When atomic Cl adsorbed on hydroxylated α-Al2O3(1-102), with 4.1 terminal OH and 4.1 bridging OH per nm² (adsorbate density 0.82 nm^-2) is calculated with HSE06-D3//r²SCAN+rVV10 (remark: not checked against measurements), the Ead (negative values indicate attraction to the surface) is -1.19 eV and the adsorption energy E_ads, with ½ E(Cl2) as the adsorbate reference is 0.12 eV.
When gaseous Rh(SiH3)⁺ (doublet, rearranged, cation of: (silyl)rhodium) is calculated with ωB97X-D3(BJ), the zero-point energy is 0.634 eV, the lowest harmonic vibrational frequency is 336 1/cm and the highest ν_harm is 2298 1/cm.
When Ti-doped tetragonal Hf0.5Zr0.5O2 (P42/nmc) with 6.25% of the cation sites substituted (epitaxially strained to the (111) plane of the polar phase at -2% biaxial strain, in its own lowest-energy orientation, single Hf15Zr15Ti2O64 SQS) is calculated with r²SCAN+rVV10 (remark: the tetragonal cell is distorted, and is tetragonal only on average), the average Bader charge of Ti is 2.33 e, the average Bader charge of Hf is 2.73 e, the average Bader charge of Zr is 2.69 e and the average Bader charge of O is -1.34 e.
We ran scalar-relativistic r²SCAN on an isolated pair of neutral Rh and Bi atoms (lowest electronic state found, positive if the Bi end is positive) and found that its permanent dipole moment (PDM) at R = 0.4 Å is -0.37 D, its permanent dipole moment (PDM) at R = 0.45 Å is -4.94 D, its permanent dipole moment (PDM) at R = 0.5 Å is -0.58 D, its permanent dipole moment (PDM) at R = 0.6 Å is 2.98 D, its permanent dipole moment (PDM) at R = 0.7 Å is 3.07 D and its permanent dipole moment (PDM) at R = 0.8 Å is 2.53 D.
We ran r²SCAN+rVV10 on rev-vdW-DF2 geometries on an ordered monolayer of the phosphonic acid C10H6F17O3P (R-PO(OH)2 → RPO3H* + H*, R = 1H,1H,2H,2H-perfluorodecyl, H* on a surface anion) on bare Cu2O(111) (3.23 molecules per nm², 1 per cell) (remark: not checked against measurements; a non-stoichiometric surface may be more stable; includes a rearrangement of the surface) and found that its reaction energy per molecule relative to the uncoated surface and gas-phase molecules (negative = favorable) is -3.25 eV.
We ran CCSD(T)//PBE0-D3(BJ) on the gas-phase reaction TiCl(OH)3 → Ti(OH)3 + Cl and found that its bond strength as the dissociation enthalpy at T = 298 K is 405.3 kJ mol⁻¹.
We ran r2SCAN on an O atom (neighbours Zn at 2.09 Å (which has 4 O), In at 2.14 Å (3 O), In at 2.18 Å (6 O), In at 2.26 Å (6 O); 3.02 Å from the defect) at an O vacancy (charge +1; the missing O was bonded to 3 In; nearest metals In at 2.0 Å, In at 2.1 Å, In at 2.9 Å, In at 3.2 Å and In at 3.7 Å) in a-In-Zn-O (cation ratio In:Zn = 2:1) (remark: not checked against measurements; a learned potential made the glass; it may ionize in a larger cell; this form is never the stable one in HSE06) and found that its ¹⁷O isotropic hfcc is -49.8 MHz, its smallest-magnitude principal value of the ¹⁷O hyperfine tensor is -43.1 MHz, its principal ¹⁷O hyperfine coupling constant of intermediate magnitude is -43.4 MHz and its ¹⁷O hyperfine principal value (largest in magnitude) is -63.0 MHz.
We ran ωB97M-V/C-PCM//B3LYP-D4 on Si–O bond breaking mediated by two HF in the SiO2 model compound SiF3-OSi(OH)3 in water (1 M pre-complexed etchant, +3 explicit H2O, associative route) (remark: this method missed its lab check; the change with temperature is unreliable) and found that its log10 of the per-bond transition state theory rate in s⁻¹ at 80 °C with 1 M preformed etchant complex is 3.2.
We ran LC-ωPBE-D3(BJ)/SMD//B3LYP-D4 on Hf–O bond cleavage in Hf(OH)2F-OHf(OH)3 (a cluster model of HfO2) by H2O2 in aqueous solution with the reagent's O–O bond left intact (3 additional explicit water molecules, 1 M etchant, alternative to the lowest pathway found, incoming group binds to the metal first) (remark: this method missed its lab check; rough, as a constrained structure stands in for a saddle; the metal has fewer neighbors than in many solids, so may react far more easily than its film; the metal may hold too few waters; ωB97M-V's barriers on metals are below measured ones; forms with a further bridge, which can be much lower, were left out) and found that its ΔG‡ at 25 °C (maximum rise in G from the reactants or any prior minimum) is 56.8 kJ mol⁻¹.
When the SnS-type GeSe monolayer (strained by +4% along armchair and clamped along zigzag, atoms relaxed from a polar structure) is calculated with HSE06 on r²SCAN+rVV10 geometries (remark: not checked against measurements), the in-plane polarization P_2D is 505 pC/m and the metal-ion effective charge averaged over its polar off-centering is 4.2 e.
We ran HSE06 on the fluorine-on-oxygen substitutional defect in amorphous indium-gallium-zinc oxide (In:Ga:Zn molar ratio of 2:1:2) (nearest neighbors of the original O atom: Ga (1.94 Å), Zn (1.98 Å), Zn (1.99 Å), In (2.22 Å), EF = EC, vs. ½F2 and ½O2) (remark: a learned potential made the glass; not checked against measurements; one site in one model; in a larger cell the conduction band may take its electrons) and found that its charged-state formation energy (q = -1) is 1.52 eV.
We ran LC-ωPBE-D3(BJ)/SMD//B3LYP-D4 with no outer waters and a literature proton hydration energy on the reaction [Sn(OH)5(H2O)]⁻(aq) ⇌ [Sn(OH)6]²⁻(aq) + H⁺(aq) (remark: the same calculation in ωB97M-V/SMD missed its lab check; the method's mean absolute error on like measurements is 4.1 log units) and found that its pKa value at 25 °C is 13.0.
When one Ir atom on defect-free freestanding single-layer 1H-TaS2 is calculated with RPBE on rev-vdW-DF2 geometries (remark: not checked against measurements), the cross-layer diffusion barrier from the global-minimum site is 3.25 eV.
We ran r²SCAN-D4//PBE0-D3(BJ) on the gas-phase reaction Zn(NEt2)2 → Zn(NHEt)(NEt2) + C2H4 (remark: not checked against measurements) and found that its ΔH_rxn at 298 K is 90.0 kJ mol⁻¹.
When an Ag(Ge) center in zinc-blende Ge0.5Si0.5 is calculated with r2SCAN, the no. of unpaired e⁻ (charge 0) is 1, the no. of unpaired e⁻ (charge -1) is 0.0, the no. of unpaired e⁻ (charge -2) is 1, the m_loc(Ag), q = 0, PAW-sphere projection is 0.12 Bohr magnetons and the m_loc(Ag), q = -2, PAW-sphere projection is 0.12 Bohr magnetons.
When a W(Hf) center in monoclinic HfO2 (charge -1, spin 3/2, about C1 symmetry, nucleus: Hf with 7 O at 2.05 to 2.26 Å, 3.37 Å from the atom with the most spin) is calculated with HSE06, the spin density integrated over the atom's Voronoi cell is 0.005 electrons and the d contribution to the site's PAW-sphere spin magnetisation is 0.005 electrons.
We ran HSE06 on a self-trapped-hole peroxide center with net charge +2 in amorphous In-Zn mixed oxide ([In]:[Zn] = 1:2) (average for sites at the top of the valence band) (remark: a learned potential made the glass; not checked against measurements, and a related check on crystals missed) and found that its Ec − ε(0/2+) is 1.38 eV and its ε(0/2+) − Ev is 0.67 eV.
We ran B2GP-PLYP-D3(BJ)//ωB97X-D3(BJ) on the gas-phase dissociative electron attachment e⁻ + GaMe2(NMe3) → GaMe2⁻ + NMe3 (remark: not checked against measurements) and found that its thermochemical reaction threshold ΔE(0 K) is -0.13 eV.
When a Zn atom (bonded to 4 O; 3.08 Å from the defect) at an O vacancy (charge +2; the missing O was bonded to 1 Ga and 3 Zn; nearest metals Ga at 2.1 Å, Zn at 2.2 Å, Zn at 2.4 Å, Zn at 3.1 Å and Zn at 3.1 Å) in a-Ga-Zn-O (cation ratio Ga:Zn = 1:2) is calculated with r2SCAN (remark: not checked against measurements; a learned potential made the glass; without the cell's charged background, about 0.2 eV higher per unit of positive charge; with the core hole its sign may differ), the initial-state Zn 1s core-level binding energy shift relative to the Zn average in the defect-free film is 0.33 eV and the initial-state zinc 1s core-electron binding energy minus that of the same atom without the defect is 0.07 eV.
When gaseous P(tBu)⁺ (doublet, rearranged, cation of: (tert-butyl)phosphorus) is calculated with ωB97X-D3(BJ), the minimum internuclear distance r_min(P–C) is 1.758 Å.
We ran LDA on Sc-doped wurtzite AlN with Sc on 41.7% of cation sites ((0001) layer biaxially strained by +1%, one quasi-random Al28Sc20N48 structure, one polar domain) (remark: not checked against measurements) and found that its stress-form piezoelectric constant (e31) is -0.99 C/m², its stress-form piezoelectric constant (e15) is -0.14 C/m² and its piezoelectric modulus e31,f of a laterally clamped film is -6.38 C/m².
When the gas-phase dissociative electron attachment e⁻ + HfMe(NMe2) → HfMe + NMe2⁻ is calculated with B2GP-PLYP-D3(BJ)//ωB97X-D3(BJ) (remark: not checked against measurements; the spin-orbit correction may lower a closed shell slightly too much), the thermochemical reaction threshold ΔE(0 K) is 3.66 eV.
We ran HSE06 on r²SCAN geometries on a Ga atom (bonded to 5 O; 2.88 Å from the defect) at interstitial H (charge +1; as a hydroxyl; nearest metals Ga at 2.2 Å, Ga at 2.3 Å, Ga at 2.6 Å, Ga at 2.9 Å and Ga at 2.9 Å) in amorphous form of Ga2O3 (remark: such values missed their lab check; a learned potential made the glass; includes a lasting rearrangement of the glass) and found that its NQCC C_Q for Ga-71 is -18.5 MHz.
We ran r²SCAN with HSE06 band edges on a Gd(La) center in A-La2O3 (remark: r2SCAN misplaces the host's 4f levels; the carriers may be the host's own; a charge may not be stable; the host's gap may be too narrow; the carriers probably lie mostly on the host's atoms) and found that its ε(0/2+) − Ev is 0.78 eV and its Ec − ε(0/2+) is 4.51 eV.